Within r2SCAN, a-Ta2O5-Nb2O5-ZrO2 (molar ratio 44.3:19.7:36.1) (remark: a learned potential made the glass) is found to have a static dielectric constant ε0 of 21.670. amorphous Si68Al18Ca14 oxynitride with 25% N was studied in r2SCAN (remark: a learned potential made the glass), where its static dielectric constant ε0 equals 7.021.